Computed values

r2SCAN on r2SCAN+rVV10 geometries run on buckled-dimer Si0.5Ge0.5(100)p(2×2) surface without adsorbates, O atom (in OH; bonded to H, and to Si of the surface) of reacted H2O2 (split into OH (on Ge and Si) and OH (on Si)), θ = 0.82 nm⁻² (remark: one random arrangement of the alloy; other products may be lower) finished: Bader effective charge of oxygen in the ground state = -1.46 e, Bader charge on O in the core-hole state, including the charge of the hole = -0.90 e, screening electrons gained by the adsorbate with the core hole (Bader count, which overstates charge transfer) = 0.27
r2SCAN on r2SCAN+rVV10 geometries run on (101) surface of α-cristobalite SiO2 bearing 2.4 trimethylsiloxy and 2.4 OH groups per square nanometer, O atom (in a molecule with no bond to the surface; bonded to H and P; donating an H bond to O; one of 2 alike) of intact adsorbed BuPO3H2, θ = 0.61 nm⁻² (remark: one of several forms of this termination) finished: Bader effective charge of oxygen in the ground state = -1.49 e, Bader charge on O in the core-hole state, including the charge of the hole = -0.87 e, screening electrons gained by the adsorbate with the core hole (Bader count, which overstates charge transfer) = 0.12, range (max − min) of O 1s shifts over like atoms in the initial-state approximation = 0.07 eV
r2SCAN on r2SCAN+rVV10 geometries run on bare (111)-oriented aluminum surface, O atom (bonded to C and Si; O-C 1.44 Å, O-Si 1.61 Å; one of 2 alike) of intact adsorbed Si(OEt)4, θ = 0.91 nm⁻² finished: Bader effective charge of oxygen in the ground state = -1.39 e
r2SCAN on r2SCAN+rVV10 geometries run on bare β-Ga2O3 (010) surface, surface O atom (bonded to H and 2 Ga; level with the adsorbate-free surface's top heavy atom) beside reacted HBr (split into Br (on Ga) and H (on O)), θ = 0.73 nm⁻² (remark: the surface is metastable, as it has a lower form; other products may be lower) finished: Bader effective charge of oxygen in the ground state = -1.29 e, Bader charge on O in the core-hole state, including the charge of the hole = -0.81 e